With EAM (force field), we obtain for AlPd6Ta [P4/mmm] a stiffness matrix element C44 of 57.55 GPa, a polycrystalline Poisson's ratio ν (Hill average) of 0.431, a longitudinal acoustic velocity (polycrystalline average) of 3.966 km s⁻¹, a speed of sound (shear waves, polycrystal) of 1.378 km s⁻¹ and a Debye temperature from elastic constants of 187.3 K.